Crystal  Space group  System  Method  Remark  Surface energy γ [J/m^2]
(1 1 0)-oriented tetragonal Sn2InSb surface  I-42d  d_slab = 4.6 Å  HSE  doubtful: it includes the strain energy of another functional's geometry  0.49
(0001)-oriented trigonal SnGa2Mn2 surface  P-3m1  d_slab = 5.0 Å  DFT-LDA  doubtful: it includes the strain energy of another functional's geometry  1.78
(11-20)-oriented rhombohedral AlCdSbS surface  R3m  d_slab = 10.6 Å  r2SCAN+SOC  doubtful: it includes the strain energy of another functional's geometry  0.48
(1 1 0)-oriented MnP-type NiGe surface  -  d_slab = 7.2 Å  GGA-PBEsol  -  1.81
(1 1 0)-oriented tetragonal Ag5Pt surface  P4/mmm  d_slab = 4.0 Å  GGA-PBEsol  -  1.34
MgVGe  P4/nmm  (100) surface, 9.5 Å film  r²SCAN  doubtful: it includes the strain energy of another functional's geometry  1.63
(0 1 0)-oriented orthorhombic Al2IrHf surface  Cmcm  d_slab = 19.1 Å  rev-vdW-DF2  doubtful: it includes the strain energy of another functional's geometry  2.09
(1 0 0)-oriented tetragonal CoCu2Sr2O2Se2 surface  I4/mmm  d_slab = 3.9 Å  LDA+SOC  doubtful: it includes the strain energy of another functional's geometry  0.92
(11-20)-oriented rhombohedral ordered In0.5Al0.5P0.5Sb0.5 surface  R3m  d_slab = 8.4 Å  r2SCAN+rVV10  -  0.47
(1 0 0)-oriented orthorhombic V5Ti surface  Cmmm  d_slab = 10.8 Å  DFT-LDA  doubtful: it includes the strain energy of another functional's geometry  2.51
wolframite-type ScTaO4  P2/c  (110) surface, 11.0 Å film  HSE  -  1.52
(1 1 0)-oriented tetragonal TaSe4 surface  P4/mcc  d_slab = 12.5 Å  HSE  doubtful: it includes the strain energy of another functional's geometry  -0.03